Task: estimate the Stillinger-Weber (force field) result for Zn₃HgTe₄ in Cm.
Answer: compression modulus 53 GPa

Task: estimate the DFT-PBEsol result for Zn₃Cd₂SSe₄ in R3m (remark: doubtful).
Answer: mean electronic dielectric constant ε∞ 7.452, mean phonon thermal conductivity κph at a temperature of 300 K 6.383 W m-1 K-1, κ_lat ⊥ c at 300 K 7.081 W m-1 K-1, κph ∥ c at 300 K 4.985 W m-1 K-1, isotopically pure lattice thermal conductivity κ_pure at 300 K, averaged over x, y and z 6.576 W m-1 K-1 and mean long-wavelength refractive index 2.730